Calculated properties

compound  space group  case  theory  electronic DOS in a window of about ±0.2 eV centered on the Fermi energy [states/eV per atom]
IrPtSi₂  P2₁/m  (010) surface, 7.2 Å thin film  DFT-PBE  0.431